Computed values

WGe2 (I4/mmm), +0.75% uniaxial strain along [001] | r²SCAN | average DOS within approximately ±0.2 eV of the Fermi level 0.237 states/eV per atom | mean Fermi speed 4.763 10⁵ m/s
rhombohedral SrCu$_2$Ga (R$\bar{3}$m, No. 166), uniaxially strained by +1% along [0001] | WC | average DOS within approximately ±0.2 eV of the Fermi level 0.477 states/eV per atom | mean Fermi speed 6.375 10⁵ m/s